* the Σ5 (001) twist grain boundary in rock-salt TaC: LAK + Landauer transport (remark: the same calculation in r2SCAN missed its lab check on pure metals' clean boundaries) RA 2.27 fΩ m², mean probability of electron backscattering at the interface 68.2 %, Landauer conductance per unit cross-sectional area 0.3007 ×10¹⁵ S/m²
* Σ67 (337)[1-10] symmetric tilt grain boundary in fcc Ir: r²SCAN + Landauer transport (remark: this method missed its lab check; may not be converged) RA 0.603 fΩ m², mean probability of electron backscattering at the interface 55.0 %, Landauer conductance per unit cross-sectional area 0.9117 ×10¹⁵ S/m²
* 11-atomic-layer N-terminated rock-salt TiN(111) interlayer between two C11b-type MoSi2(110) slabs, listed from the bottom up, matched at 3:7:3 surface cells, strained by up to 0.8%, each crystal's close-packed rows turned from the last one's by 19° then 19°: PBEsol + Landauer transport (remark: the same calculation in r2SCAN missed its lab check on sharp joins of pure metals; an idealized interface; sensitive to the cell, as the crystal has few channels) RA 13.9 fΩ m², mean probability of electron backscattering at the interface 62.3 %, Landauer conductance per unit cross-sectional area 0.04478 ×10¹⁵ S/m²
* (212) TB in NiSi (MnP structure): r²SCAN + Landauer transport (remark: this method missed its lab check on pure metals' clean boundaries) RA 1.66 fΩ m², mean probability of electron backscattering at the interface 50.9 %, Landauer conductance per unit cross-sectional area 0.3057 ×10¹⁵ S/m²
* Σ33 (441)[1-10] symmetric tilt grain boundary in fcc Ag: PBEsol + Landauer transport (remark: the same calculation in r2SCAN missed its lab check; a lower structure may exist; may depend on the cell's size) RA 0.217 fΩ m², mean probability of electron backscattering at the interface 16.3 %, Landauer conductance per unit cross-sectional area 0.7502 ×10¹⁵ S/m²
* Σ21 (4-21)[11-2] symmetric tilt grain boundary in rock-salt HfN: r²SCAN + Landauer transport (remark: this method missed its lab check on pure metals' clean boundaries; may not be converged) RA 1.70 fΩ m², mean probability of electron backscattering at the interface 65.9 %, Landauer conductance per unit cross-sectional area 0.3879 ×10¹⁵ S/m²
* hcp Ru(10-10)/15.6 O atoms per nm²/hcp Ru(10-10) junction, listed from the bottom up, close-packed rows parallel: LAK + Landauer transport (remark: the same calculation in r2SCAN missed its lab check on sharp joins of pure metals; an idealized interface) RA 1.55 fΩ m², mean probability of electron backscattering at the interface 68.7 %, Landauer conductance per unit cross-sectional area 0.4433 ×10¹⁵ S/m²
* Σ9 (552)/(-1-12)[1-10] asymmetric tilt grain boundary in CsCl-type IrAl: LAK + Landauer transport (remark: the same calculation in r2SCAN missed its lab check on pure metals' clean boundaries; may not be converged) RA 14.9 fΩ m², mean probability of electron backscattering at the interface 80.8 %, Landauer conductance per unit cross-sectional area 0.05413 ×10¹⁵ S/m²
* the bcc Mo(110) / Mo-terminated W5Si3-type Mo5Si3(110) junction, listed from the bottom up, matched at 18:4 surface cells, strained by up to 1.8%, each crystal's close-packed rows turned from the last one's by 7°: r²SCAN + Landauer transport (remark: this method missed its lab check on sharp joins of pure metals; an idealized interface; may not be converged) RA 2.65 fΩ m², mean probability of electron backscattering into the lower Mo for incidence from that side 78.7 %, average reflection probability of electrons arriving from the overlying Mo5Si3 49.4 %, Landauer conductance per unit cross-sectional area 0.2415 ×10¹⁵ S/m²
* the Σ17 (334)[1-10] symmetric tilt grain boundary in bcc Nb: r²SCAN + Landauer transport (remark: this method missed its lab check; may not be converged) RA 0.518 fΩ m², mean probability of electron backscattering at the interface 49.2 %, Landauer conductance per unit cross-sectional area 0.9511 ×10¹⁵ S/m²
* fcc Cu(111)–fcc Cu(111) contact with a bcc W(110) interlayer 4 monolayers thick, listed from the bottom up, matched at 9:7:9 surface cells, strained by up to 1.7%, each crystal's close-packed rows turned from the last one's by 7° then 7°, the two leads twinned: LAK + Landauer transport (remark: the same calculation in r2SCAN missed its lab check on sharp joins of pure metals; an idealized interface) RA 2.83 fΩ m², mean probability of electron backscattering at the interface 75.9 %, Landauer conductance per unit cross-sectional area 0.2681 ×10¹⁵ S/m²
* the CsCl-type RuAl(110) / 3 atomic planes of Ta-terminated rock-salt TaN(111) / CsCl-type RuAl(110) junction, listed from the bottom up, matched at 8:12:8 surface cells, strained by up to 3%, each crystal's close-packed rows turned from the last one's by 7° then 7°: r²SCAN + Landauer transport (remark: this method missed its lab check on sharp joins of pure metals; an idealized interface; it has moments that may be an artifact) RA 2.82 fΩ m², mean probability of electron backscattering at the interface 79.2 %, Landauer conductance per unit cross-sectional area 0.2811 ×10¹⁵ S/m²